{"formula": "ZrFeSn", "sg": "P-62m", "xc": "DFT (r2SCAN)", "total DOS at the Fermi energy calculated with SOC [per eV per atom]": 0.45}
{"formula": "Sr₃Pt₂Au₂Ge₄", "sg": "Immm, no. 71", "xc": "DFT (r2SCAN)", "ωp [eV]": 3.87, "root-mean-square Fermi velocity [×10⁵ m/s]": 5.26, "interconnect figure of merit ρλ [×10⁻¹⁶ Ω m²]": 18.4, "ħω_p,min [eV]": 1.96, "maximum plasma frequency [eV]": 4.60, "ρλ along the most favorable axis [×10⁻¹⁶ Ω m²]": 13.0}
{"formula": "Tb₂Ru₃Si₅", "sg": "Ibam, no. 72", "xc": "DFT (r2SCAN)", "occupation n_5d per Tb atom": 2.3, "DOS-weighted average of E − EF over occupied Tb 5d states [eV]": -2.96, "occupation n_4d per Ru atom": 7.5, "DOS-weighted average of E − EF over occupied Ru 4d states [eV]": -2.80, "occupation n_3p per Si atom": 2.7, "DOS-weighted average of E − EF over occupied Si 3p states [eV]": -3.90}
{"formula": "Cu₂(OH)₃Cl", "sg": "C2/m, no. 12", "xc": "r²SCAN shifted to the HSE06 gap", "refractive index in the long-wavelength limit": 1.82, "optical dielectric constant": 3.31, "optical constant n at 589 nm": 1.86, "zero-frequency electronic birefringence Δn(0)": 0.072, "589 nm birefringence": 0.086, "Abbe's number": 24, "experiment": "Cu2(OH)3Cl (atacamite, Pnma): refractive index = 1.86 (at 589 nm, single listed value), size of the birefringence = 0.047 (single crystal, at 589 nm)"}
{"formula": "NaBaAsS₃", "sg": "P2₁/c, no. 14", "xc": "r²SCAN+rVV10", "effective mass of electrons at an angle of 7° to the normal of the (100) plane [mₑ]": 0.32, "electron effective mass along the b axis [mₑ]": 0.91, "electron effective mass me* at 7° from c [mₑ]": 1.8}
{"formula": "RbUSbO6", "sg": "Imma", "xc": "hybrid DFT (HSE06)", "calculated energy gap [eV]": 3.33}
{"formula": "Pd4AgTe", "sg": "P21/m", "xc": "DFT (r2SCAN)", "formation energy per atom [eV atom⁻¹]": -0.20}
{"formula": "RbS₂", "sg": "I-42d, no. 122", "xc": "r²SCAN+rVV10", "mean atomic volume [Å^3/atom]": 31.1}